Calculated properties

1. monoclinic Pt₂SnS₆ in C2/m, no. 12: PET-OMat-S (machine-learned potential) (remark: doubtful: it includes the strain energy of another functional's geometry) E_form -0.38 eV/atom